{"formula": "clean Co(0001)", "case": "C atom (in C5H16NSi2; bonded to 3 H and Si; one of 5 alike) of reacted SiMe3(NHSiMe3) (split into C5H16NSi2 (on Co) and CH3 (on Co)), coverage 0.68 per nm²", "xc": "RPBE ΔSCF on r2SCAN+rVV10 geometries", "remark": "not checked against measurements; other products may be lower", "core-level C 1s binding-energy shift (relative to C bonded to 3 H and Si in gaseous SiMe3(NHSiMe3), after adding the adsorbate-free surface's work function) [eV]": -1.01}
{"formula": "clean Al(111)", "case": "ordered monolayer of the phosphonic acid C6H7O3P (R-PO(OH)2 → RPO3H* + ½ H2, R = phenyl), 3.63 molecules per nm², 1 per cell", "xc": "BEEF-vdW on rev-vdW-DF2 geometries", "remark": "this kind of calculation missed its lab check; such changes were mostly too negative; a thicker slab binds a little more weakly", "ΔΦ [eV]": -1.69}
{"formula": "(-111) surface of monoclinic HfO2, originally clean, then Br-substituted (O replaced by 2 Br, 3.1 per nm²)", "case": "recoil ejection of HfBr2 from the surface, kick along the outward normal to the group HfBr2 as a whole with ligands that it shared with its neighbours, which has 4 Hf-O and 3 Br-Hf bonds to the surface and whose Hf lies 2.50 Å below the highest atom, 1.31 nm² cell at 0 K", "xc": "r2SCAN molecular dynamics", "remark": "not checked against measurements; it probably comes clear as an ion, and the cost of making it neutral is counted; may be off, as the trajectory didn't conserve energy well; it passes close to another atom; the threshold for a recoil of one of its atoms alone could be quite different", "threshold recoil energy at which the Hf leaves as HfBr3O [eV]": 30.0}
{"formula": "gaseous AlMe(OH)", "case": "name: hydroxo(methyl)aluminium", "xc": "binary-encounter-Bethe (BEB) theory on G0W0 levels//ωB97X-D3(BJ)", "remark": "not checked against measurements", "electron collisional ionisation rate coefficient in a Maxwellian plasma with kT_e = 2 eV [m³/s]": 4.7e-16, "electron collisional ionisation rate coefficient in a Maxwellian plasma with kT_e = 3 eV [m³/s]": 2.8e-15, "electron collisional ionisation rate coefficient in a Maxwellian plasma with kT_e = 5 eV [m³/s]": 1.5e-14, "electron collisional ionisation rate coefficient in a Maxwellian plasma with kT_e = 10 eV [m³/s]": 6.7e-14}
{"formula": "transition state of the gas-phase ligand exchange Ni(Me-amd)2 + SiH2Cl2 → Ni(Me-amd)Cl + SiH2ClN(C(CH3)(NCH3))(CH3)", "case": "singlet path; Me-amd: N,N'-dimethylacetamidinate", "xc": "ωB97X-D3(BJ)", "remark": "spin-contaminated", "incipient Si–N bond distance [Å]": 1.78, "Mayer bond order (MBO) of the Si–N bond being formed": 0.87}
{"formula": "the reaction CCCHO* → CHCC* + O* on Ir(100)", "xc": "harmonic transition-state theory on r2SCAN+rVV10//rev-vdW-DF2", "remark": "the same calculation in rev-vdW-DF2 missed its lab check on barriers", "log10 k_f(200 °C) in s⁻¹": 3.1, "log10 k_f(300 °C) in s⁻¹": 4.9, "log10 k_f(400 °C) in s⁻¹": 6.1, "300 °C reverse rate constant per site at unit coverages, log10(k/s⁻¹)": 7.7}
{"formula": "O-vacancy–F complex near the interface of Al-doped HfO2/SiO2 on Si(001)", "case": "0.5 Å into the amorphous SiO2 from interface 2, the first interface of SiO2 with HfO2", "xc": "HISS", "remark": "one site in one model; one charge is only metastable; the passivant doesn't stay bonded at the defect; the same calculation in HSE06 missed its lab check", "0/-1 CTL with respect to the VBM of Si [eV]": -1.00}
{"formula": "InAs", "sg": "F-43m", "case": "under a constant hydrostatic pressure of 8 GPa, in tension along [100], other stresses relaxed, stress and strain counted from the hydrostatic state", "xc": "DFT (PBEsol)", "remark": "not checked against measurements; in r2SCAN an instability sets in before the peak", "ideal tensile strength σ_ideal at the first Cauchy stress maximum [GPa]": 14.5, "ε_eng at peak tensile stress [%]": 26.5}
{"formula": "In-Ga-Zn oxide (amorphous, 1:1:2 metal atomic ratio)", "case": "O atom (neighbours Ga at 1.81 Å (which has 4 O), Ga at 2.01 Å (4 O), In at 2.11 Å (4 O); 2.4 Å from the defect) at interstitial H (charge -1; as H on metal; nearest metals Ga at 1.6 Å, In at 2.2 Å, Zn at 2.6 Å, Zn at 2.7 Å and Ga at 3.6 Å)", "xc": "r2SCAN ΔSCF", "remark": "not checked against measurements; a learned potential made the glass; usually not the lowest form at this charge; includes a lasting rearrangement of the glass; without the cell's charged background, about 0.2 eV higher per unit of positive charge", "core-electron binding energy shift ΔCEBE of O 1s from the O mean in the defect-free film [eV]": 0.00}
{"formula": "antipolar Pbca phase of Hf0.5Zr0.5O2", "case": "clamped to the polar phase's (011) plane at 0% biaxial strain, in its own lowest orientation, one quasi-random Hf16Zr16O64 cell", "xc": "DFT (r2SCAN)", "remark": "not checked against measurements", "computed band gap E_g [eV]": 4.50}
{"formula": "P63mc 4H-SiC with 1.56% substitution of C by Bi (7.6×10²⁰ cm⁻³)", "case": "periodic array of neutral dopants, site beside 4 Si (hexagonal), at the undoped r2SCAN lattice, site symmetry 3m, no spin-orbit coupling", "xc": "HSE06 on r2SCAN geometries", "remark": "this method missed its lab check; another form is close in energy, and other methods may prefer it", "computed host band gap change from the same number of free electrons alone (jellium countercharge, no dopant atoms) [eV]": -0.026, "optical effective mass of the undoped host with the same number of electrons added in a jellium background [m_e]": 0.408, "unscreened plasma frequency of the undoped host with the same number of electrons in a jellium background [eV]": 1.60}
{"formula": "single Cu atom on free-standing monolayer 1H-WSe2 with a V_WSe6 vacancy complex (one W and its six Se neighbours missing)", "case": "at its deepest site", "xc": "r2SCAN+rVV10", "absolute out-of-plane displacement from the sheet mid-plane [Å]": 0.00, "electrons lost by Cu according to Bader charge analysis [e]": -0.04, "atomic moment of copper by Hirshfeld analysis [μB]": 0.19, "total spin moment M_tot [μB]": 5, "nearest-neighbour Cu–W distance [Å]": 2.82}
{"formula": "C2/m β-Ga2O3 as a free-standing (010) film of 9 cation layers", "case": "indexed on a 12.2 × 3.0 × 5.8 Å cell, bare", "xc": "one-shot HSE06 on r2SCAN+rVV10 orbitals and geometries", "remark": "not checked against measurements; the k-mesh can miss a band edge", "mean of the top- and bottom-surface EAs [eV]": 5.04}
{"formula": "WN", "sg": "Pm-3m", "case": "oxygen trapped by the tungsten vacancy, O next to 3 W, host N displaced off the lattice sites", "xc": "DFT (r2SCAN)", "remark": "rough, from a coarse k-mesh", "relaxation volume [Å³]": 0.4}
{"formula": "3C-SiC", "sg": "F-43m", "case": "B substitutional on Si (B_Si), net spin 1 μB at charge 0 and 0 μB at charge -1", "xc": "HISS + one-dimensional multiphonon theory with HSE06 coupling", "remark": "the carrier changes its orbital on the way; such values missed their lab check badly, and real capture can be far faster", "direct nonradiative multiphonon electron capture cross section at T = 300 K, initial charge state 0 [cm²]": 6.7e-17}
{"formula": "HfSiO4", "sg": "I41/amd", "case": "N on O's site next to Si on Hf's site, in its lowest form at each charge", "xc": "hybrid DFT (HSE06)", "remark": "the supercell may bias an open shell's anisotropy; it may have changed its form; a charge isn't stable at this strain; not checked against measurements", "ΔE_f (q = 0) at a hydrostatic volume change ΔV/V_0 = +1.5% [meV]": 141, "E_form(ε_biax = +2%) − E_form(ε_biax = 0), (001) plane, q = 0 [meV]": 518}
{"formula": "amorphous oxide of Ga and Zn in the atomic ratio 1:2", "case": "O atom (bonded to 2 Ga and 2 Zn; to 1 Ga and 2 Zn without the defect; 3.17 Å from the defect) at an O vacancy (charge 0; the missing O was bonded to 1 Ga and 3 Zn; nearest metals Ga at 1.4 Å, Zn at 2.0 Å, Zn at 2.4 Å, Zn at 2.5 Å and Ga at 3.4 Å)", "xc": "HSE06 on r2SCAN geometries", "remark": "such values missed their lab check; a learned potential made the glass; includes a lasting rearrangement of the glass", "oxygen-17 quadrupolar coupling C_Q [MHz]": 3.53}
{"formula": "polar o-phase (Pca21) ZrO2 (111) film with 6 layers of metal ions and vacuum on both sides", "case": "polar axis c, with 1 × (OH⁻ added on the positive face and H⁺ added on the negative face), doped with 1 Si for Zr per 46 Å² cell, dopants in the outermost cation layer at the polarization's positive face", "xc": "r2SCAN+rVV10", "remark": "not checked against measurements", "layer-resolved mean bond-vector change on doping, cation layer 1 from the positive polar surface [Å]": 0.74, "layer-resolved mean bond-vector change on doping, cation layer 2 from the positive polar surface [Å]": 0.20, "layer-resolved mean bond-vector change on doping, cation layer 3 from the positive polar surface [Å]": 0.06, "layer-resolved mean bond-vector change on doping, cation layer 4 from the positive polar surface [Å]": 0.02, "layer-resolved mean bond-vector change on doping, cation layer 5 from the positive polar surface [Å]": 0.01, "layer-resolved mean bond-vector change on doping, cation layer 6 from the positive polar surface [Å]": 0.00}
{"formula": "gaseous CrF5", "case": "name: chromium pentafluoride", "xc": "binary-encounter-Bethe (BEB) theory on Hartree-Fock orbitals with an ωB97M-V threshold", "remark": "not checked against measurements; its ionization threshold is unsure", "total electron-impact ionization cross section at 15 eV [Å²]": 0.0259, "total electron-impact ionization cross section at 20 eV [Å²]": 0.297, "total electron-impact ionization cross section at 30 eV [Å²]": 2.31}
{"formula": "Re", "sg": "P63/mmc", "case": "vacancy-assisted La migration, on Re's site, paired with a vacancy of Re", "xc": "optB86b-vdW on r2SCAN geometries", "remark": "not checked against measurements", "E_m (3D) [eV]": 2.56, "E_saddle,max (solute hops) − E_min (solute–vacancy pair) [eV]": 2.56}
{"formula": "adsorbed PH3 on Rh(100)", "xc": "detailed balance with unit sticking on rev-vdW-DF2", "remark": "this method missed its lab check on binding energies", "log10 of the rate constant for desorption in s⁻¹ at 200 °C": -2.5, "log10 of the rate constant for desorption in s⁻¹ at 300 °C": 0.6, "log10 of the rate constant for desorption in s⁻¹ at 400 °C": 2.7}
{"formula": "H/Si0.5Ge0.5(100)-(2×1) (1 H per dimer atom) + HCl (0.8 nm⁻²)", "case": "recoil ejection of H from the surface, kick along the outward normal to the H atom, which has 1 H-Ge bond to the surface and lies 0.41 Å below the highest atom, 1.22 nm² cell at 0 K", "xc": "RPBE on r2SCAN geometries", "remark": "not checked against measurements", "unrelaxed removal energy of neutral H (all atoms fixed) [eV]": 2.97}
{"formula": "gaseous TiCp(OH)2", "case": "name: (cyclopentadienyl)dihydroxotitanium", "xc": "CCSD(T)//ωB97X-D3(BJ)", "remark": "not checked against measurements", "vertical IP [eV]": 6.81, "adiabatic ionization energy [eV]": 6.67}
{"formula": "clean (1-102)-oriented α-Al2O3 surface", "case": "N atom (bonded to 2 H and C, and to Al of the surface; donating an H bond to O) of intact adsorbed aniline, coverage 0.82 per nm²", "xc": "r2SCAN ΔSCF on r2SCAN+rVV10 geometries", "BE(N 1s) relative to E_vac of the surface prior to adsorption (single-line experimental calibration) [eV]": 405.84}